First-principles data

wurtzite GaN [P63mc], Al on Ga's site next to interstitial N, charge +1, Cs symmetry, local vibrational mode: the 2nd highest of 6, mainly a stretch of N-Al
functional: r2SCAN meta-GGA
remark: may lie within the host's longitudinal optical band
harmonic vibrational wavenumber: 772 cm^-1
harmonic vibrational frequency with one ¹⁴N atom 1.85 Å from the defect's Al replaced by ¹⁵N: 765 cm^-1

4H-SiC [P63mc], interstitial Ru, net spin 1 μB at charge -1 and 0 μB at charge -2
functional: DD-r2SCAN + one-dimensional multiphonon theory with HSE06 coupling
remark: the carrier changes its orbital on the way; such values missed their lab check badly, and real capture can be far faster
direct non-radiative multiphonon capture cross-section for electrons at 300 K, defect initially in charge state -1: 2.6e-17 cm²

the aqueous cleavage of the Ti-O bond of Ti(OH)3-OTi(OH)3 (a cluster model of TiO2) by HF, 1 further explicit water, etchant at 1 mol/L, an alternative to the lowest path found, a path on which the metal first binds the new group
functional: PBE0-D3(BJ)/SMD//B3LYP-D4
remark: this method missed its lab check; the metal has fewer neighbors than in many solids, so may react far more easily than its film; the metal may hold too few waters; ωB97M-V's barriers on metals are below measured ones; forms with a further bridge, which can be much lower, were left out
Gibbs free energy of activation ΔG‡ at 25 °C for the greatest climb from the reactants or any previously reached minimum: 46.2 kJ mol⁻¹

Si2H6* + Br* → SiH3SiH2* + HBr* on ScSi(010) (axes c < a < b) with mixed Sc/Si termination
functional: harmonic transition-state theory on optB88-vdW//rev-vdW-DF2
remark: the same calculation in rev-vdW-DF2 missed its lab check on barriers; no saddle, and the path may rise further
log10 of the forward rate constant in site⁻¹ s⁻¹ at 200 °C and unit coverages: -18.1
log10 of the forward rate constant in site⁻¹ s⁻¹ at 300 °C and unit coverages: -12.3
log10 of the forward rate constant in site⁻¹ s⁻¹ at 400 °C and unit coverages: -8.2
log10 of the reverse rate constant in s⁻¹ at 300 °C, per site at unit coverages: 7.3

Au-Al compound AuAl2 [Fm-3m], vacancy-mediated migration of cobalt, replacing aluminum, with an aluminum-site vacancy as its partner
functional: r2SCAN meta-GGA
remark: not checked against measurements
impurity–vacancy binding energy (positive if attractive): 0.31 eV

aqueous H2O2 oxidation of Si–H in Si(SiH3)2F-H with HCl present, a cluster model of Si, 3 more explicit waters, c(etchant) = 1 mol/L, etchant preassembled, oxidation in multiple steps
functional: LC-ωPBE-D3(BJ)/SMD//B3LYP-D4
remark: this method missed its lab check; in ωB97M-V/SMD it lies below a neighboring minimum, so is no barrier from that side
relative Gibbs energy of TS1 (Si-O bond forming and H transfer, 25 °C, separated reactants taken as zero): 57.0 kJ mol⁻¹

clean monoclinic ZrO2(001) surface, etch step SF4(g) → 2 F (each on 2 Zr) + SF2 (on 1 O), with the surface's Zr-O parted (SF4 breaking its S-F bond), cell area 1.07 nm²
functional: r2SCAN+rVV10
remark: the surface is metastable, as it has a lower form
reaction ZPE change, ΔZPE_rxn (product minus separated reactants): 0.04 eV

gallium zinc oxide (amorphous, 1 Ga per 2 Zn), O atom (bonded to 1 Ga and 2 Zn; 3.88 Å from the defect) at interstitial H (charge -1; as a hydroxyl; nearest metals Zn at 2.4 Å, Zn at 2.4 Å, Ga at 2.5 Å, Zn at 2.9 Å and Zn at 3.1 Å)
functional: LAK on r2SCAN geometries
remark: such values missed their lab check; a learned potential made the glass; metals trap two of the electrons, and in HSE06 such forms are almost never as stable as charge +1; includes a lasting rearrangement of the glass
¹⁷O C_Q: 3.78 MHz